Computed values

- PtSe (P63/mmc): HSE06 theoretical bandgap energy 0.0 eV
- Zr2NbCN2 (No. 164), (11-20) surface plane, 9.6 Å thick: r2SCAN+SOC theoretical bandgap energy 0.0 eV
- Hf2Te, thin (100)-oriented layer, thickness ~8 Å, Ti replacing the outermost Hf atoms: r2SCAN theoretical bandgap energy 0.0 eV
- MgY2Ga2 (No. 127), (100) surface plane, 3.7 Å thick: HSE06 theoretical bandgap energy 0.0 eV
- LiNbOsSn (No. 216), (110) surface plane, 11.1 Å thick: HISS theoretical bandgap energy 0.0 eV
- Y5CuGa4 (No. 123), (110) surface plane, 4.9 Å thick: HISS theoretical bandgap energy 0.0 eV
- Ti2Cr2C3N (No. 166), (11-20) surface plane, 7.3 Å thick: HSE06 theoretical bandgap energy 0.0 eV
- TiRuAl2 (No. 216): HSE06 theoretical bandgap energy 0.9 eV
- GdY2Zn6Al6 (Fmmm): HSE06 theoretical bandgap energy 0.0 eV
- ordered CdS0.2Te0.4Se0.4 (No. 12): OFR2 theoretical bandgap energy 0.0 eV
- Pd4AgHg2 (No. 71): PBEsol theoretical bandgap energy 0.0 eV
- Au3Ag (P-6m2), (11-20) surface, 4.3 Å film: LDA theoretical bandgap energy 0.0 eV
- Zr3CAs (No. 63), (110) surface plane, 6.6 Å thick: HISS theoretical bandgap energy 0.0 eV
- Fr2Ni3Te4 (No. 69), (110) surface plane, 8.6 Å thick: HISS (remark: doubtful: the run may have ended in a false, metastable or unconverged electronic or spin state) theoretical bandgap energy 0.0 eV
- Bi2Si2O7 (No. 12), (110) surface plane, 11.1 Å thick: SG4 theoretical bandgap energy 2.9 eV
- Pd8AuIn2 (No. 12): r2SCAN+SOC theoretical bandgap energy 0.0 eV